hexagonal La3Co3Bi [#176]
functional: GGA-PBEsol
remark: doubtful
net spin moment: 0.29 μB per atom

orthorhombic La2PtPd2 [#71], (010) surface, slab thickness = 13.3 Å
functional: rev-vdW-DF2
E_vac − E_F: 3.64 eV

VSiGe [P3212]
functional: PBEsol+DMFT
theoretical electronic band gap: 0.00 eV

rhombohedral barium bismuthate [#148], Pb at the Bi position (site 1 of 2), sublattice concentration 1/6
functional: GGA-PBEsol
average DOS within approximately ±0.4 eV of the Fermi level: 0.115 states/eV per atom

rhombohedral Sn3P4 [#166], neutral P antisite on the Sn site (3-fold site), tin-rich, 28 atoms/cell
functional: PET-OMAD-S (machine-learned potential)
formation energy E_f: 0.61 eV

orthorhombic HgZn2SSe2 [#44]
functional: HSE
heat of formation: -0.68 eV atom⁻¹

Sr2Au3Zn4Al [C222], Li substituting for Zn (site 2 of 3), 1 in 12
functional: r²SCAN
average DOS within approximately ±0.4 eV of the Fermi level: 0.409 states/eV per atom

orthorhombic Ti3Pt2PdZnIn2 [#38], neutral Pt-site vacancy, 27-atom supercell, referenced to the pure elements
functional: HSE
remark: doubtful: it includes the strain energy of another functional's geometry
formation energy E_f: 3.53 eV

triclinic Pd2Co3NiSn8 [#1]
functional: r²SCAN
theoretical electronic band gap: 0.00 eV

orthorhombic manganese ditelluride [#63]
functional: HSE
average DOS within approximately ±0.4 eV of the Fermi level: 0.212 states/eV per atom
largest single-site spin moment (m_max): 4.080 μB
expt.: MnTe2 (pyrite, Pa-3): ordered moment 5 μB (for Mn)

rhombohedral NiPtO3 [#148], (11-20) surface, slab thickness = 5.1 Å
functional: r²SCAN
remark: not the ground state
largest single-site spin moment (m_max): 1.457 μB

tetragonal CuCo2Te4 [#141], Sb at the Te position, sublattice concentration 1/16
functional: HSE
average DOS within approximately ±0.4 eV of the Fermi level: 0.246 states/eV per atom

tetragonal Cs3Au2Br [#123], (110) surface, slab thickness = 8.9 Å
functional: HSE
valence band maximum below the vacuum level: 4.20 eV

tetragonal Mg3Zr [#123], neutral Mg-site vacancy (next to 12 Mg), supercell of 48 atoms
functional: GGA-PBEsol
average DOS within approximately ±0.4 eV of the Fermi level: 0.658 states/eV per atom

TiAuZn2, (110) film, about 9 Å thick
functional: HSEsol
average DOS within approximately ±0.2 eV of the Fermi level: 0.407 states/eV per atom

rhombohedral Hf3C2 [#166]
functional: HISS
average DOS within approximately ±0.2 eV of the Fermi level: 0.412 states/eV per atom